Computed values

crystal, case, functional, remark, Bader charge of O (ground state) [e], "Bader charge of O (with the core hole, counting its charge) [e]", adsorbate's gain of Bader electrons with the core hole (which overstates the charge transfer), range of the initial-state O 1s shifts over the like atoms (highest less lowest) [eV]
clean monoclinic HfO₂(001) surface, "O atom (bonded to C and Si; one of 2 alike) of intact adsorbed Si(OEt)4, coverage 0.95 per nm²", r²SCAN on r²SCAN+rVV10 geometries, "the surface is metastable, as it has a lower form; partly dissociated, with a bond stretched by over 18%; at best metastable, as a reacted form is lower", -1.39, -0.78, 0.16, 0.06